## Nb₃Ru₅B₂ (niobium ruthenium boride) [P4/mbm, no. 127], at the r2SCAN equilibrium geometry
HSE06 + Boltzmann transport with a constant mean free path results
remark: the same calculation in r2SCAN missed its lab check; so anisotropic that a polycrystal's value can lie far from the mean
ordinary low-field Hall coefficient RH for B ∥ a at 295 K (negative for electrons): 7.03 ×10⁻¹⁰ m³/C
ordinary Hall coefficient R0 in the low-field limit (T = 295 K, H ∥ c, negative for electrons): 102 ×10⁻¹⁰ m³/C
low-field ordinary Hall constant at 295 K, averaged over field directions (positive if hole-like): 38.6 ×10⁻¹⁰ m³/C

## gaseous AsH(tBu)⁺, rearranged, cation of: (tert-butyl)hydridoarsenic
ωB97M-V//ωB97X-D3(BJ) results
multiplicity of the electronic ground state: 1

## Ge-doped anatase TiO₂ (6 Ge replacing Ti per 8 f.u.), single SQS, zero stress, space group C2/m, ideal anatase axes with a ≤ b
DFT (LDA) results
remark: the same calculation in PBEsol on the r2SCAN+rVV10 structure missed its lab check
clamped-ion permittivity ε∞,a: 4.54
bb component of the electronic dielectric tensor: 4.54
high-frequency dielectric constant along c: 4.60

## Ta-doped 2H-WSe₂ (P63/mmc) with 2% of W sites substituted (3.2×10²⁰ cm⁻³), layered bulk, neutral dopants in a periodic supercell, undoped r2SCAN+rVV10 lattice parameters, without SOC
TASK on r2SCAN+rVV10 geometries results
remark: not checked against measurements
host-core-aligned shift of the valence band maximum (VBM) with doping: 0.049 eV
spectral weight retained by the valence band edge: 96 %
fraction of the valence band edge state on tantalum: 2.6 %
doping-induced conduction band edge shift (aligned at the host cores): 0.017 eV
unfolded weight at the conduction band edge Ec: 99 %
fraction of the conduction band edge state on tantalum: 0.3 %